First-principles data

At the r2SCAN meta-GGA level, a substitutional Sr impurity at the Ga site (Sr_Ga) in zinc blende GaAs (No. 216) shows a nearest-neighbor Sr-As distance (charge state 0) of 2.79 angstrom, an off-centre displacement of the Sr atom at charge 0 of 1.02 angstrom, a nearest-neighbor Sr-As distance (charge state -1) of 2.81 angstrom and an off-centre displacement of the Sr atom at charge -1 of 0.96 angstrom.